First-principles data

[RPBE] H2Se on Ru(0001) with one hcp-hollow O per four surface Ru atoms in a (2×2) arrangement, 0.99 intact molecules per nm² (remark: at best metastable, as a reacted form is lower in r2SCAN+rVV10): shortest bond from adsorbate Se to surface Ru = 2.59 Å